formula & space group & case & theory & density of states within about 0.2 eV of the Fermi level [states/eV per atom] \\
\hline
Mo2CrRuN4 & P3m1 & - & HSE06 & 0.441 \\
TiTaNbRh & P4mm & (110) surface, d_slab = 4.5 Å & PBEsol & 1.157 \\
Hf6GaBi2 & P-62m & (10-10) surface, d_slab = 6.6 Å & HSE06 & 0.598 \\
YAuAgIn & - & (110) surface slab, slab thickness of about 10 Å & PBEsol & 0.562 \\